{"formula": "Ca₂GaBi₄", "sg": "I4/mmm", "case": "neutral Ga(Bi), relative to the pure elements, supercell of 28 atoms", "xc": "PET-MAD-S 1.6 (machine-learned potential)", "formation energy [eV]": 0.59}
{"formula": "ordered Sn₀.₀₆₂₅Ge₀.₈₇₅Si₀.₀₆₂₅", "sg": "P3m1", "case": "neutral V(Ge) (site 3 of 14), relative to the pure elements, supercell of 64 atoms", "xc": "DFT-PBEsol", "remark": "doubtful", "formation energy [eV]": 1.85}